Calculated properties

crystal & space group & method & mean distance from the Zn site to its 6 nearest neighbours [Å] \\
\hline
ZnPb$_{5}$Se$_{6}$ & C2/m & HSE06 & 2.785 \\
Zn$_{2}$CaS$_{3}$ & C2/m & PBEsol & 2.560 \\
Zr$_{3}$Zn$_{2}$O$_{8}$ & C2/m & r2SCAN & 2.290 \\
ZnPbSe$_{2}$ & C2/m & r2SCAN & 2.804 \\
ZnPbSeTe & P2/m & r2SCAN & 2.834 \\
ZnAu$_{2}$SiS$_{3}$Te & Cm & PBEsol & 2.678 \\
Zn$_{5}$SnSe$_{3}$TeS$_{2}$ & Cm & PBEsol & 2.746 \\
Zn$_{3}$MgSe$_{4}$ & C2/m & HSE06 & 2.694 \\